Relaxed structures from a DFT study of these cases:
- bulk wurtzite ZnO; stress-free
- bulk hcp Ti; stress-free
- a shorted capacitor of wurtzite ZnO (0001) between Ti(0001) electrodes; 8 cation planes thick, hcp Ti strained to fit the film, single domain

They can include metastable forms, forms that only their symmetry keeps from distorting, and reference structures, such as a clean host or a free molecule. Many lattices were held, and may come from another functional. Learned potentials proposed many of the starting structures, and made any amorphous part.

A periodic stack of film and electrode (24 O, 24 Ti and 24 Zn atoms), relaxed in r2SCAN+rVV10 with its third lattice vector free:
72
Lattice="0 5.5898 0 -4.8409 2.7949 0 -1.9859 -1.8244 36.3846" pbc="T T T"
Zn -1.667 2.694 0.078
Zn -0.797 5.262 0.128
O -3.609 5.664 1.825
O -1.973 2.853 2.001
O -0.41 5.63 1.993
Zn -3.618 3.814 2.492
Zn -2.035 0.977 2.629
Zn -0.329 3.754 2.632
O -3.611 3.786 4.487
O -2.004 0.978 4.573
O -0.369 3.771 4.578
Zn -0.365 0.06 5.179
Zn -2.013 2.856 5.176
Zn -3.605 5.615 5.215
O -5.211 2.843 7.145
O -1.991 2.841 7.142
O -3.598 5.628 7.17
Zn -1.981 0.98 7.793
Zn -3.599 3.762 7.803
Zn -5.218 6.568 7.785
O -1.992 0.979 9.761
O -3.607 3.769 9.762
O -5.222 6.565 9.75
Zn -5.219 2.835 10.397
Zn -1.992 2.845 10.403
Zn -3.611 5.633 10.394
O -5.213 2.834 12.362
O -1.996 2.858 12.37
O -3.611 5.629 12.362
Zn -1.992 0.981 12.964
Zn -3.615 3.774 13.028
Zn -5.215 6.566 13.018
O -1.977 0.993 14.922
O -3.635 3.767 15.007
O -5.196 6.554 14.99
Zn -5.236 2.833 15.687
Zn -2.003 2.828 15.668
Zn -3.557 5.641 15.696
Zn -1.92 4.517 17.657
Zn -1.86 1.416 17.853
Zn -4.491 6.131 18.032
Ti -5.396 2.923 19.912
O -3.461 2.617 19.995
Ti -1.505 2.971 20.046
Ti -3.488 0.75 20.741
O -2.149 4.81 20.737
O -4.827 4.759 20.789
Ti -3.506 3.54 21.781
Ti -5.979 2.027 22.549
Ti -5.787 4.927 22.643
Ti -3.35 0.795 23.705
Ti -3.088 3.555 24.242
Ti -5.756 3.494 25.061
Ti -5.468 6.296 25.318
Ti -3.062 2.082 26.451
Ti -3.034 4.986 26.506
Ti -5.587 3.55 27.822
Ti -5.603 6.364 27.973
Ti -3.074 2.161 29.04
Ti -3.05 4.964 29.123
Ti -5.545 4.948 30.435
Ti -5.449 2.172 30.547
Ti -3.013 0.74 31.595
Ti -2.992 3.595 31.609
O -4.282 2.168 32.347
Ti -5.577 3.584 33.044
Ti -5.571 0.785 33.114
Ti -3.104 2.197 34.121
Ti -3.028 -0.614 34.295
O -5.947 4.946 34.324
O -5.939 2.212 34.382
Zn -5.218 4.396 36.25
